First-principles data

- dissociation of ZrCl₂Br₂ into ZrCl₂Br and Br in the gas phase: CCSD(T)//ωB97X-D3(BJ) (remark: not checked against measurements) bond dissociation energy at 0 K 4.19 eV
- wurtzite GaN in P63mc, interstitial Ga, net spin 0 μB at charge +3 and 1 μB at charge +2: HSE06 transition level above valence band (+3/+2) 1.99 eV, transition level below conduction band (+3/+2) 1.22 eV
- amorphous In-Ga-Zn oxide (In:Ga:Zn = 4:2:3), O atom (bonded to 3 Ga and 1 Zn; 3.95 Å from the defect) at interstitial H (charge +1; as a hydroxyl; nearest metals Zn at 2.5 Å, In at 2.6 Å, In at 2.9 Å, In at 3.1 Å and Ga at 3.2 Å): r²SCAN (remark: not checked against measurements; a learned potential made the glass; without the cell's charged background, about 0.2 eV higher per unit of positive charge; with the core hole its sign may differ) initial-state O 1s binding-energy shift (relative to its element's mean in the defect-free film) 0.21 eV, initial-state O 1s binding-energy shift (relative to the same atom without the defect) -0.02 eV
- unsupported (010) thin film of β-phase (C2/m) Ga₂O₃ with a thickness of 9 cation layers, clean slab, indexed to a 12.2 × 3.0 × 5.8 Å bulk cell: one-shot HSE06 on r²SCAN+rVV10 orbitals and geometries (remark: this method missed its lab check; the k-mesh can miss a band edge) ionisation energy (from the bulk band edge, mean of both faces) 8.53 eV
- the first transition state in the aqueous oxidation of the Si-H bond of Si(GeH3)2F-H (a cluster model of SiGe) by peracetic acid, 3 further explicit waters, etchant at 1 mol/L, multistep oxidation; at this point: Si-O forms and 2 H transfers: ωB97M-V/SMD//B3LYP-D4 Si-H Wiberg bond order (bond to the leaving group) 0.88, intrinsic atomic orbital charge on the central Si 0.84 e, intrinsic atomic orbital charge on the leaving H -0.17 e, Si-O Wiberg bond order (forming bond) 0.38
- Si-doped GaAs (F-43m, 6.25% of Ga sites substituted, 1.4×10²¹ cm⁻³), periodic neutral impurities, r2SCAN lattice of the undoped host, spin-orbit coupling neglected: r²SCAN (remark: not checked against measurements) Fermi level above the conduction band edge (undoped host with as many electrons in rigid bands) 0.879 eV, density of states at the Fermi level (undoped host with as many electrons in rigid bands) 7.6e+21 per eV per cm³
- cubic Sc₂O₃, substitutional titanium impurity at the scandium site (Ti_Sc), lattice site of multiplicity 8 and Wyckoff letter a, bonded to 6 O, bond lengths averaging 2.12 Å: r²SCAN with HSE06 band edges (remark: this method missed its lab check on levels) zero phonon line (hole capture at charge 0) 3.95 eV, relaxation energy (hole capture at charge 0) 0.91 eV, mean phonon energy (hole capture at charge 0) 72 meV, lower bound on the Huang Rhys factor (hole capture at charge 0) 12.7, classical barrier to nonradiative capture (hole capture at charge 0) 2.51 eV, emission width at 300 K (hole capture at charge 0) 0.64 eV
- reaction Si2H6* → 2 SiH3* on Si/Ti-terminated C54-TiSi2(131) (axes a < b < c): RPBE//rev-vdW-DF2 (remark: not checked against measurements) reaction energy (each species adsorbed separately) -1.27 eV